| Compound | Symmetry | Functional | Result |
|---|---|---|---|
| AtBrGa | P1 | r2SCAN+rVV10 | electrons per atom (filled shells, Ga 4s) 1.1; band centre from the valence band top (filled shells, Ga 4s) -6.09 eV; electrons per atom (filled shells, Ga 4p) 1.7; electrons per atom (filled shells, At 6p) 5.1; band centre from the valence band top (filled shells, At 6p) -1.50 eV; electrons per atom (filled shells, Br 4p) 5.3 |
| Eu6O12Po | R-3 | r2SCAN meta-GGA | electrons per atom (filled shells, Eu 5d) 1.1; band centre from the valence band top (filled shells, Eu 5d) -3.02 eV; electrons per atom (filled shells, Eu 4f) 6.2; band centre from the valence band top (filled shells, Eu 4f) -1.01 eV; electrons per atom (filled shells, Po 6p) 1.3; band centre from the valence band top (filled shells, Po 6p) -5.55 eV |
| Ga3Sc5Y | P6_3/mcm | r2SCAN meta-GGA | electrons per atom (filled shells, Y 4d) 2.2; band centre from the Fermi level (filled shells, Y 4d) -1.69 eV; electrons per atom (filled shells, Sc 3d) 1.8; band centre from the Fermi level (filled shells, Sc 3d) -1.33 eV; electrons per atom (filled shells, Ga 4s) 1.2; band centre from the Fermi level (filled shells, Ga 4s) -6.41 eV |
| Zn2SiO4 | R-3 | r2SCAN meta-GGA | electrons per atom (filled shells, Zn 3d) 9.9; band centre from the valence band top (filled shells, Zn 3d) -3.94 eV; electrons per atom (filled shells, Si 3p) 0.9; band centre from the valence band top (filled shells, Si 3p) -4.27 eV; electrons per atom (filled shells, O 2p) 5.3; band centre from the valence band top (filled shells, O 2p) -2.85 eV |
| C14H16Cl2N4O4 | C2/c | r2SCAN+rVV10 | electrons per atom (filled shells, C 2p) 2.6; band centre from the valence band top (filled shells, C 2p) -5.38 eV; electrons per atom (filled shells, H 1s) 0.6; band centre from the valence band top (filled shells, H 1s) -6.16 eV; electrons per atom (filled shells, O 2p) 4.5; band centre from the valence band top (filled shells, O 2p) -3.66 eV |
| CdCl6KPu | P-31c | r2SCAN+U | electrons per atom (filled shells, K 3p) 6.0; band centre from the valence band top (filled shells, K 3p) -12.68 eV; electrons per atom (filled shells, Cd 4d) 10; band centre from the valence band top (filled shells, Cd 4d) -7.82 eV; electrons per atom (filled shells, Pu 6d) 1.7; electrons per atom (filled shells, Pu 5f) 5.2 |
| F6GaInPb | P312 | r2SCAN meta-GGA | electrons per atom (filled shells, F 2p) 5.6; band centre from the valence band top (filled shells, F 2p) -3.81 eV |
| As2K3S8Y | C2/c | r2SCAN+rVV10 | electrons per atom (filled shells, K 3p) 6.0; band centre from the valence band top (filled shells, K 3p) -12.87 eV; electrons per atom (filled shells, Y 4d) 1.7; electrons per atom (filled shells, As 4s) 1.4; band centre from the valence band top (filled shells, As 4s) -12.93 eV; electrons per atom (filled shells, As 4p) 2.7 |
| Ca2O8Ru3 | C2/m | r2SCAN meta-GGA | electrons per atom (filled shells, Ru 4d) 5.9; band centre from the valence band top (filled shells, Ru 4d) -3.66 eV; electrons per atom (filled shells, O 2p) 5.0; band centre from the valence band top (filled shells, O 2p) -4.38 eV |
| CrPt12Ga3 | P4/mmm | r2SCAN meta-GGA | electrons per atom (filled shells, Ga 4p) 2.1; band centre from the Fermi level (filled shells, Ga 4p) -5.03 eV |
| B3LaO10Sr4 | Cm | r2SCAN meta-GGA | electrons per atom (filled shells, O 2p) 5.1; band centre from the valence band top (filled shells, O 2p) -2.12 eV |
| B4Bi2O10Sr | P-1 | r2SCAN meta-GGA | electrons per atom (filled shells, O 2p) 5.0; band centre from the valence band top (filled shells, O 2p) -3.04 eV |
| TaTi6Zn5 | Immm | r2SCAN meta-GGA | electrons per atom (filled shells, Ti 3d) 3.1; band centre from the Fermi level (filled shells, Ti 3d) -1.28 eV; electrons per atom (filled shells, Ta 5d) 4.5; band centre from the Fermi level (filled shells, Ta 5d) -1.30 eV; electrons per atom (filled shells, Zn 3d) 9.9; band centre from the Fermi level (filled shells, Zn 3d) -7.11 eV |
| Au5Pd6Ta | Cmmm | r2SCAN meta-GGA | electrons per atom (filled shells, Ta 5d) 3.6; band centre from the Fermi level (filled shells, Ta 5d) -3.65 eV; electrons per atom (filled shells, Pd 4d) 9.3; band centre from the Fermi level (filled shells, Pd 4d) -2.81 eV; electrons per atom (filled shells, Au 5d) 9.7; band centre from the Fermi level (filled shells, Au 5d) -4.38 eV |
| C2H3CdCl2N3S | P2_1/c | r2SCAN+rVV10 | electrons per atom (filled shells, Cd 4d) 10; band centre from the valence band top (filled shells, Cd 4d) -6.84 eV; electrons per atom (filled shells, C 2p) 2.4; band centre from the valence band top (filled shells, C 2p) -5.72 eV; electrons per atom (filled shells, N 2p) 3.7; band centre from the valence band top (filled shells, N 2p) -4.97 eV |
| PScSe3 | R-3 | r2SCAN+rVV10 | electrons per atom (filled shells, Sc 3d) 1.7; band centre from the Fermi level (filled shells, Sc 3d) -3.42 eV; electrons per atom (filled shells, P 3p) 3.0; electrons per atom (filled shells, Se 4p) 4.5; band centre from the Fermi level (filled shells, Se 4p) -4.15 eV |
| CuGaTa | I4/mmm | r2SCAN meta-GGA | electrons per atom (filled shells, Ta 5d) 4.1; band centre from the Fermi level (filled shells, Ta 5d) -2.16 eV; electrons per atom (filled shells, Cu 3d) 9.7; band centre from the Fermi level (filled shells, Cu 3d) -3.37 eV; electrons per atom (filled shells, Ga 4s) 1.1; band centre from the Fermi level (filled shells, Ga 4s) -7.42 eV |
| I4KTlZn | P2_1/m | r2SCAN+rVV10 | electrons per atom (filled shells, K 3p) 6.0; band centre from the valence band top (filled shells, K 3p) -12.83 eV; electrons per atom (filled shells, Tl 6s) 2.0; band centre from the valence band top (filled shells, Tl 6s) -3.91 eV; electrons per atom (filled shells, Tl 6p) 0.9; electrons per atom (filled shells, Zn 3d) 10 |
| C30H26I2N6Pd | P-1 | r2SCAN+rVV10 | electrons per atom (filled shells, C 2p) 2.8; band centre from the valence band top (filled shells, C 2p) -5.08 eV; electrons per atom (filled shells, I 5p) 5.4; band centre from the valence band top (filled shells, I 5p) -1.02 eV |
| Au6Ca | C2/c | r2SCAN meta-GGA | electrons per atom (filled shells, Au 5d) 9.8; band centre from the Fermi level (filled shells, Au 5d) -4.35 eV |
| C8H15ClN2O | P-1 | r2SCAN+rVV10 | electrons per atom (filled shells, N 2p) 3.0; band centre from the valence band top (filled shells, N 2p) -6.08 eV; electrons per atom (filled shells, Cl 3p) 5.8; band centre from the valence band top (filled shells, Cl 3p) -0.33 eV |
| CaCuLa | Cmcm | r2SCAN meta-GGA | electrons per atom (filled shells, La 5d) 2.6; band centre from the Fermi level (filled shells, La 5d) -1.53 eV; electrons per atom (filled shells, La 4f) 0.1; band centre from the Fermi level (filled shells, La 4f) -1.49 eV; electrons per atom (filled shells, Cu 3d) 9.7; band centre from the Fermi level (filled shells, Cu 3d) -3.28 eV |
| CaLaNi4Sn2 | P-6m2 | r2SCAN meta-GGA | electrons per atom (filled shells, Sn 5s) 1.4; band centre from the Fermi level (filled shells, Sn 5s) -8.26 eV; electrons per atom (filled shells, Sn 5p) 3.3; band centre from the Fermi level (filled shells, Sn 5p) -3.14 eV |
| BiIn12Sn6 | R-3m | r2SCAN meta-GGA | electrons per atom (filled shells, In 5s) 1.3; band centre from the Fermi level (filled shells, In 5s) -4.78 eV; electrons per atom (filled shells, In 5p) 1.7; electrons per atom (filled shells, Sn 5s) 1.5; band centre from the Fermi level (filled shells, Sn 5s) -6.70 eV; electrons per atom (filled shells, Sn 5p) 2.4 |